According to DFT (LDA), willemite-II Si3N4 [I-43d] (remark: doubtful: it includes the strain energy of another functional's geometry) has a ΔEf of -1.40 eV atom⁻¹. Experimentally, Si3N4 (β, P63) has a formation enthalpy of -852 kJ/mol. At the DFT-r2SCAN level, PbSe2Sn [R-3m, #166] shows a ΔEf of -0.54 eV atom⁻¹. At the DFT-PBEsol level, FeKLaO6Ta [F-43m, #216] shows a ΔEf of -2.53 eV atom⁻¹. According to rev-vdW-DF2, BrN2O [R-3m, #166] has a ΔEf of 1.55 eV atom⁻¹. At the DFT-PBE level, CdSb4Sn2Zn [Ama2, #40] shows a ΔEf of -0.03 eV atom⁻¹. At the DFT-PBE level, AgDyO2 [I41/amd] shows a ΔEf of -2.06 eV atom⁻¹. According to SevenNet-0 (machine-learned potential), NbO8Ti2Zr [I-4m2, #119] has a ΔEf of -2.87 eV atom⁻¹. At the r2SCAN+D3(BJ) level, I3P3Ti2 [Pm, #6] shows a ΔEf of -0.59 eV atom⁻¹. According to SevenNet-l3i5 (machine-learned potential), rhombohedral LaGaO3 [R-3c] (started as R-3c) has a ΔEf of -2.68 eV atom⁻¹. According to DFT-PBE, Br3InNi [Pnma, #62] (remark: doubtful: it includes the strain energy of another functional's geometry) has a ΔEf of -0.54 eV atom⁻¹. At the DFT-PBE level, Al2InN4Sc [R3m, #160] shows a ΔEf of -0.89 eV atom⁻¹. According to DFT (LDA), Ba2ScGaO4F2 [I4/mmm] has a ΔEf of -3.33 eV atom⁻¹.